## Zr3GeO in Cmcm, (110) surface, 6.7 Å film
DFT-PBEsol results
density of states N(E) averaged over approximately E$_{F}$ ± 0.2 eV: 0.880 states/eV per atom

## orthorhombic Ru$_{3}$Rh$_{2}$CoAl$_{6}$ (001) surface in Immm, 12.5 Å film
DFT-PBEsol results
density of states N(E) averaged over approximately E$_{F}$ ± 0.2 eV: 0.553 states/eV per atom

## orthorhombic Ti$_{2}$TaRu$_{3}$ (010) surface in Cmmm, 13.0 Å film
DFT (r2SCAN) results
density of states N(E) averaged over approximately E$_{F}$ ± 0.2 eV: 0.570 states/eV per atom

## Ta2CN in P3m1, (11-20) surface, 4.8 Å film
DFT-PBEsol results
density of states N(E) averaged over approximately E$_{F}$ ± 0.2 eV: 0.395 states/eV per atom

## MgLaCu$_{2}$, (10-10)-oriented film, about 8 Å thick
hybrid DFT (HSE06) results
density of states N(E) averaged over approximately E$_{F}$ ± 0.2 eV: 0.585 states/eV per atom

## orthorhombic V$_{3}$B$_{4}$ (010) surface in Immm, 6.0 Å film
hybrid DFT (HSE06) results
density of states N(E) averaged over approximately E$_{F}$ ± 0.2 eV: 0.193 states/eV per atom
spin polarisation near the Fermi level: -35.64 %
maximum atom-resolved spin moment: 1.830 Bohr magnetons

## trigonal Pd$_{2}$TeSe$_{6}$ (0001) surface in P-31m, 19.4 Å film
DFT (LDA) results
density of states N(E) averaged over approximately E$_{F}$ ± 0.2 eV: 0.403 states/eV per atom

## trigonal FeCo$_{3}$Pd$_{2}$ in P-3m1
r2SCAN+rVV10 results
density of states N(E) averaged over approximately E$_{F}$ ± 0.2 eV: 0.773 states/eV per atom
spin polarisation near the Fermi level: -64.87 %
maximum atom-resolved spin moment: 2.996 Bohr magnetons